[DFT (PBEsol)] Be₂Se₃TeZn₂ (R3m): effective mass of electrons = 0.15 m_e
[hybrid DFT (HSE06)] MoSiTa₂ (Ama2): formation energy from the elements = -0.42 eV atom⁻¹
[DFT (r2SCAN)] A15 Mo3Sn (Pm-3n): a = 5.093 Å, mass density = 10.22 g/cm3, average nearest-neighbor distance = 2.622 Å [experiment: a = 5.09 Å (A15)]
[AM05] BaGe₂LaZn₂ (P3̄m1): density of states N(E) averaged over approximately E_F ± 0.2 eV = 0.597 states/eV per atom
[hybrid DFT (HSE06)] CdMgO₄V (Cm): calculated band gap = 3.12 eV
[hybrid DFT (HSE06)] BiGaO₆Se (P312): calculated min. direct gap = 3.033 eV
[WC] cubic strontium ferrate(IV), +4.5% uniaxial strain along [001], other dimensions held: density of states N(E) averaged over approximately E_F ± 0.2 eV = 0.231 states/eV per atom, near-E_F spin polarization = -25.73 %, maximum site-projected spin moment = 2.813 μ_B [experiment: unstrained SrFeO3 (cubic perovskite, Pm-3m): ordered moment 2.7 μB (for Fe, spiral order, near-stoichiometric oxygen)]
[DFT (r2SCAN)] O₃PdRa (P6₃mc): average ε_∞ = 5.239, static refractive index n(0) averaged over directions = 2.289
[hybrid DFT (HSE06)] L12 FePd3 (Pm-3m), at 2.5 GPa: net magnetization = 1.16 μ_B/atom [experiment: FePd3 (Cu3Au type, Pm-3m) at ambient pressure: saturation moment per atom 1.09 μB (0 K, ordered state)]
[DFT-LDA] Ge₂HfNb (Imm2): cell volume per atom = 18.4 Å^3/atom
[MACE-MPA-0 (machine-learned potential)] InGaS3 (P63/mmc): C44 = 33.15 GPa, ν (Hill average) = 0.343, speed of sound (longitudinal, polycrystalline) = 5.169 km s⁻¹, S-wave velocity of the polycrystalline material = 2.527 km s⁻¹, Debye characteristic temperature from elastic data = 303.9 K
[DFT (PBEsol)] CuNiO2 (C2/m), +1% biaxial strain in the (001) plane (remark: without LO-TO splitting): highest optical phonon frequency at Γ = 435 1/cm